Q: What does r2SCAN+rVV10 with the RPA's correction give for a neutral tellurium vacancy defect (Vac$_{Te}$) in cubic germanium(II) telluride (Fm$\bar{3}$m, No. 225)?
A: The RPA-corrected E$_f$(V_Te) is 2.39 eV.